DFT results

formula  symmetry  case  method  surface energy γ [J/m²]
VSi$_{2}$O$_{6}$  C2/c, monoclinic  (001) face, slab thickness = 10.0 Å  r2SCAN meta-GGA  1.7